CuFeC2O6 (R-3)
functional: MACE-MPA-0 (machine-learned potential)
remark: doubtful: the cell is unstable against strain in DFT
elastic tensor component C11: 114.1 GPa
elastic tensor component C12: 157.9 GPa
elastic tensor component C13: 59.03 GPa
elastic tensor component C33: 123.8 GPa
elastic tensor component C44: -35.45 GPa

tetragonal bismuthyl bromide
functional: optB88-vdW
lowest optical phonon frequency at Γ (imaginary shown as negative): 55.07 cm^-1

nickel, ↑↓↑↓ spin stacking of (001) planes
functional: PW91
remark: doubtful
near-Fermi-level density of states (DOS, window half-width ≈ 0.4 eV): 2.107 states/eV per atom

monoclinic Al₅ZrC₆ (No. 12), shear strain of +1.5% between the [010] and [001] directions
functional: DFT-r2SCAN
near-Fermi-level density of states (DOS, window half-width ≈ 0.4 eV): 0.501 states/eV per atom
strain energy: 0.453 meV atom⁻¹
shear stress: 0.925 GPa

orthorhombic CdNa₂Se₂ (No. 72), same cell size and shape as Na₂ZnSe₂
functional: DFT (LDA)
electron effective mass m*: 0.16 m_0

FeCo2NiB2 (Cm), -1% biaxial strain in the (001) plane
functional: DFT-PBE
theoretical band-gap energy: 0.00 eV

zirconium dibromide, 2D slab, same cell size and shape as ZrI₂
functional: DFT (LDA)
EA: 4.04 eV

tetragonal ordered Cd₀.₅Hg₀.₅Se (No. 115)
functional: PBE0
theoretical Eg^dir: 0.918 eV

tetragonal VTaSe₅ (No. 107)
functional: DFT (LDA)
near-Fermi-level density of states (DOS, window half-width ≈ 0.2 eV): 0.645 states/eV per atom
largest local spin magnetic moment μ_spin: 0.000 μ_B

rhombohedral Ga₃In₄As₇ (No. 160), R3m ordering, 29% unlike pairs
functional: DFT-PBE
lattice constant a: 4.246 Å
c lattice constant: 72.96 Å
D_calc: 5.216 g cm⁻³
average distance from each atom to its closest neighbor: 2.564 Å

TiSi2O6 (C222), +1.5% biaxial strain in the (001) plane
functional: DFT-r2SCAN
cell volume per atom: 15.8 Å³/atom

rhombohedral ordered Ga₀.₅Al₀.₅As₀.₅Sb₀.₅ (No. 160), +3% equibiaxial strain in (0001), other strain components zero
functional: PET-MAD-S 1.6 (machine-learned potential)
strain energy: 20.02 meV atom⁻¹
mean in-plane stress σ∥ (positive = tensile): 3.887 GPa